{"compound": "AgBiTe", "space_group": "C2/m, No. 12", "system": "compare: mixture", "method": "PBEsol", "V_PBEsol [Å³ per atom]": 28.24, "formation energy calculated with the PBEsol functional [eV per atom]": -0.020}
{"compound": "YPdAu2", "space_group": "Pmmn, No. 59", "method": "r2SCAN", "crystallographic density Dx [g/cm³]": 13.00, "energy relative to competing phases [meV/atom]": 3, "cohesive energy Ec [eV per atom]": 4.58, "DOS at EF [per eV per atom]": 0.34}
{"compound": "SrBi2O4", "space_group": "C2/m, No. 12", "system": "(100) facet", "method": "band alignment in G0W0 (on r2SCAN's bands)", "G0W0 ionization potential [eV]": 5.80, "electron affinity from one-shot GW [eV]": 1.61}
{"compound": "BaZn2O3", "space_group": "Immm, No. 71", "system": "neutral oxygen monovacancy (VO), O-rich", "method": "r2SCAN", "E_f [eV]": 4.63}
{"compound": "Ca2Ni3O8", "space_group": "C2/m", "method": "r2SCAN+rVV10", "crystallographic density Dx [g/cm³]": 4.49, "energy relative to competing phases [meV/atom]": -12, "cohesive energy Ec [eV per atom]": 4.97}
{"compound": "Fe5Ni2ZnSb16", "space_group": "P2/m, No. 10", "method": "r2SCAN", "formation energy [eV per atom]": 0.02}
{"compound": "lead cyanamide (PbCN2)", "space_group": "Pnma, No. 62", "system": "(001) facet", "method": "r2SCAN+rVV10", "EA (semi-local DFT) [eV]": 2.72, "E_vac − E_VBM (semilocal DFT) [eV]": 4.69}
{"compound": "BiAuO2", "space_group": "P2_1/m, No. 11", "method": "r2SCAN", "ε∞ (r2SCAN)": 6.70}